Calculated properties

* ScTaO₄ (scandium tantalum oxide) (C2/c): PBEsol softest optical mode frequency at q = 0 (negative if unstable) 105.3 cm-1
* SrGdCuO₄ (strontium gadolinium copper oxide) (I4mm): MACE-MPA-0 (machine-learned potential) softest optical mode frequency at q = 0 (negative if unstable) 31.04 cm-1